tetragonal AlIn2Zr3 in P4/mmm, no. 123
functional: r2SCAN+rVV10
cell volume per atom: 21 Å^3/atom

Hf4NiIr in I422
functional: r2SCAN meta-GGA
cell volume per atom: 19 Å^3/atom

monoclinic Nb4TiC4 in C2/m, no. 12
functional: r2SCAN meta-GGA
cell volume per atom: 12 Å^3/atom

ScCoAl in Cmcm
functional: r2SCAN meta-GGA
cell volume per atom: 16 Å^3/atom

orthorhombic SnAl2S4 in Cccm, no. 66
functional: r2SCAN+rVV10
cell volume per atom: 22 Å^3/atom

tetragonal GaInAg2Te4 in I-4, no. 82
functional: r2SCAN+rVV10
cell volume per atom: 32 Å^3/atom

monoclinic Cr3NaO8 in C2/m, no. 12
functional: r2SCAN+U
cell volume per atom: 13 Å^3/atom

HfZr4N5 in R-3m
functional: DFT (PBEsol)
cell volume per atom: 12 Å^3/atom